* B3-type AlN with cation-site occupancies of 8.33% Ga and 8.33% La, zero pressure, one Al40Ga4La4N48 SQS: r2SCAN+rVV10 effective coordination number of N 3.7, mean bond length of N 1.912 Å
* (Mg, Sn)-codoped GaN in the rocksalt structure (25% and 25% of cation sites, respectively), zero pressure, one Ga24Mg12Sn12N48 SQS: r2SCAN+rVV10 effective coordination number of N 5.8, mean bond length of N 2.160 Å
* rock salt GaN with Li on 12.5% of the cation sites and Ti on 25% of the cation sites, stress-free, one quasi-random Ga30Ti12Li6N48 cell: r2SCAN+rVV10 effective coordination number of N 5.7, mean bond length of N 2.095 Å
* AlN, layered hexagonal, buckling suppressed by constraint, cation-site dopants B (8.33%) and Y (8.33%), zero pressure, one Al40B4Y4N48 SQS: r2SCAN+rVV10 effective coordination number of N 3.5, mean bond length of N 1.863 Å